First-principles data

- monoclinic HfO2 (P21/c), Ca on Hf's site next to S on O's site, charge +1, spin 1/2, on the O site with 3 Hf at a mean 2.08 Å, about C1 symmetry, nucleus: Ca with 6 O at 2.15 to 2.42 Å and 1 S at 2.68 Å, part of the defect, 2.68 Å from the atom with the most spin: HSE06 (remark: this charge is never the stable one) quadrupole coupling constant e²qQ/h of ⁴³Ca -3.35 MHz, quadrupolar asymmetry parameter η$_Q$ 0.48, Voronoi spin population of the atom 0.020 electrons, spin-up minus spin-down p occupation in the atom's PAW sphere 0.001 electrons, d-orbital spin population in the atom's PAW sphere 0.009 electrons
- beta-Ga$_2$O$_3$ (No. 12), Ca$_\text{Ga}$-Zn$_\text{Ga}$, charge -1, spin 1/2, on the Ga site with 4 O at a mean 1.84 Å and the Ga site with 6 O at a mean 2.00 Å, about C1 symmetry, nucleus: Ca with 6 O at 2.18 to 2.32 Å, part of the defect, 2.24 Å from the atom with the most spin: PBEsol on HSE06 geometries quadrupole coupling constant e²qQ/h of ⁴³Ca 2.62 MHz, Voronoi spin population of the atom -0.003 electrons
- GaN, Al$_\text{Ga}$-Ca$_\text{Ga}$, charge +1, spin 1, about C1 symmetry, nucleus: Ca with 4 N at 2.19 to 2.27 Å, part of the defect, 2.27 Å from the atom with the most spin: HSE06 (remark: the sign means little, as η is near 1) quadrupole coupling constant e²qQ/h of ⁴³Ca -3.48 MHz, quadrupolar asymmetry parameter η$_Q$ 0.90
- wurtzite AlN (P63mc), Ca on Al's site next to a vacancy of N, charge +1, spin 1/2, about Cs symmetry, nucleus: Ca with 4 N at 2.19 to 2.87 Å, part of the defect, 3.11 Å from the atom with the most spin: r²SCAN on HSE06 geometries quadrupole coupling constant e²qQ/h of ⁴³Ca -2.62 MHz, Voronoi spin population of the atom 0.161 electrons